Calculated properties

r²SCAN+D4 predicts that rhombohedral AlGeTe$_3$ in R$\bar{3}$ (temperature: 300) has a lattice thermal conductivity along the most conductive direction at 300 K (BTE, r2SCAN) of 5.24 W/m·K, a directionally averaged lattice thermal conductivity κ$_l$ at 300 K for a monoisotopic composition (Peierls–Boltzmann equation, r2SCAN) of 3.92 W/m·K, a r2SCAN BTE 4ph share of heat-carrying phonon scattering at T = 300 K of 5.1 %, a phonon mean-free-path at a normalised accumulated thermal conductivity of 0.5 at 300 K (Peierls–Boltzmann equation, r²SCAN) of 46.6 nm, a lattice contribution to the thermal conductivity along a at 300 K (Boltzmann transport, r2SCAN functional) of 5.24 W/m·K and a lattice thermal cond. κ$_{latt}$ ∥ b (T = 300 K, r2SCAN, Boltzmann eq.) of 5.24 W/m·K.
r2SCAN gives the (0 0 1) surface plane of orthorhombic Mn$_2$Pd$_5$Zn in Pbam a surface energy per unit area of 1.6 J/m^2.
HSE06 gives tetragonal HgBeS$_2$ in I$\bar{4}$2d a theoretical direct band gap of 2.53 eV, a bandgap calculated with spin–orbit coupling (SOC) of 2.52 eV, a theoretical density of 5.94 g/cm3 and an energy above the lowest-energy combination of other phases of 39 meV atom⁻¹.
DD-r²SCANH with spin-orbit coupling predicts that orthorhombic Ca$_2$Sb$_2$O$_7$ (calcium pyroantimonate) in Imma has a DD-r²SCANH E$_g$(min. direct) − E$_g$(fundamental) of 0.30 eV.
r2SCAN gives Ag3BO3 in R-3c (remark: without LO-TO splitting) a highest phonon wavenumber at q = 0 (without LO–TO splitting) of 1243 cm^-1.
r2SCAN predicts that tetragonal NbSiO$_4$ in I4$_1$/amd has a maximum on-site magnetic moment of 0.54 μ_B, a saturation magnetization of 0.00 T and a magnetic energy difference ΔE = E$_{other}$ − E$_{FM}$ (lowest-energy other order) of -13 meV per magnetic atom.
r2SCAN gives the (0 0 1) surface plane of tetragonal Sr$_2$ZrNb$_4$O$_9$ in P4/mmm a surface energy per unit area of 1.2 J/m^2.
Boltzmann equation in r²SCAN+U predicts that orthorhombic Gd$_3$YV$_4$O$_{16}$ in C222 has a wave-like tunneling fraction of the lattice thermal conductivity at 300 K from the Boltzmann transport equation with r2SCAN+U of 8.87 % and a mean phonon Γ/ω at 300 K (r2SCAN+U BTE) of 2.19 %.
HSE06 gives CuPt-ordered In$_{0.5}$Ga$_{0.5}$P an ε$_∞$ of 9.14, a frequency of the lowest Γ-point optical mode of 69 cm^-1 and a highest Γ-point phonon frequency including LO–TO splitting of 385 cm^-1.
derived from displacements and Berry phases for the dielectric response (r²SCAN+U) predicts that melilite-type Sr$_2$CoGe$_2$O$_7$ has an average frequency of the IR-active modes of 152 cm^-1.
r²SCAN+rVV10, for the best-conducting or the mean polarisation predicts that hexagonal Pd$_2$SbPo in P$\bar{6}$m2 (remark: above a zero of ε1 at 7.61 eV that is too damped to count) has a lowest plasmon energy (best-conducting or mean polarization) of 14.28 eV.
r2SCAN predicts that orthorhombic Ba$_3$Nb$_{16}$O$_{23}$ in Cmmm has a total magnetic moment per atom of 0.0 μB per atom.
HSE06 predicts that GaAl3O6 in P-1 has a formation enthalpy of -2.8 eV atom⁻¹.
Eliashberg theory (on r²SCAN's linear response, with PBEsol's spin-orbit correction) predicts that inverse perovskite La$_3$SnN has a r2SCAN superconducting coherence length in the clean limit, including any spin-orbit correction of 238 nm, an electron–phonon coupling constant times mean square phonon energy (r2SCAN, including any spin–orbit correction) of 171 meV² and a r2SCAN logarithmically averaged phonon energy ħω_log, with the spin-orbit coupling correction if any of 11.4 meV.
r²SCAN+rVV10 predicts that orthorhombic HfGeTe$_4$ in Cmc2$_1$ has a theoretical density of 7.11 g/cm3, an energy above the lowest-energy combination of other phases of -14 meV atom⁻¹ and an atomization energy per atom of 3.99 eV atom⁻¹. Experimentally, it has a density of 7.35 g/cm³ (orthorhombic, 113 K, X-ray density).
r²SCAN+rVV10 gives trigonal Pb$_2$La$_4$I$_3$ in P$\bar{3}$m1 a total magnetic moment per atom of 0.0 μB per atom.
Meep, on r²SCAN+U with the gap of HSE06 predicts that rhombohedral MoF$_3$ (molybdenum(III) fluoride) in R$\bar{3}$c has a wire grid polarizer contrast ratio at 365 nm of 0.0 dB and a wire-grid polarizer transmittance at 365 nm of 96 %.
Boltzmann equation in the hybrid HSE06, with Ag's mass set to 300 predicts that Ag3Sn2Ge3P6 in I-43m (temperature: 300, mass of: Ag, mass: 300.0) has a mean relative phonon linewidth at 300 K (BTE, HSE06, one element's mass changed) of 2.65 % and a HSE06-BTE ratio of four-phonon to total scattering for heat-conducting modes at T = 300 K, with the mass of one atomic species altered of 16.8 %.
HSE06 predicts that marcasite-type RuP2 in Pnnm has a theoretical E$_{gap}$ of 1.1 eV. Experiment gives it an optical gap of 0.8 eV (300 K, direct).
Boltzmann equation in r²SCAN predicts that BaBi2O6 in P-31m has a fraction of the phonon thermal conductivity carried by interband tunneling at 300 K (r2SCAN BTE) of 3.28 %, a max/min LTC anisotropy at 300 K (DFT-r2SCAN + BTE) of 1.90, a minimum over directions of the r2SCAN lattice thermal conductivity (LTC) at 300 K of 2.60 W/m·K, a mean phonon Γ/ω at 300 K (r2SCAN BTE) of 1.47 % and a BTE-calculated mean phonon thermal conductivity κ$_{ph}$ at 300 K using the r²SCAN functional of 4.17 W/m·K.
r2SCAN predicts that monoclinic Ti$_2$VO$_5$ in C2/c has a maximum on-site magnetic moment of 1.84 μ_B, a saturation magnetization of 0.00 T and a magnetic energy difference ΔE = E$_{other}$ − E$_{FM}$ (lowest-energy other order) of -3 meV per magnetic atom.
r2SCAN predicts that rhombohedral ordered ScSe$_{0.5}$S$_{0.5}$ in R$\bar{3}$m has a formation enthalpy of -2.0 eV atom⁻¹.
r2SCAN predicts that the (1 1 0) surface plane of tetragonal ZrPd$_6$Zn in P4/mmm has a surface energy per unit area of 1.8 J/m^2.
r2SCAN gives the (1 1 0) surface plane of Magnéli phase tetravanadium heptoxide a surface energy per unit area of 1.2 J/m^2.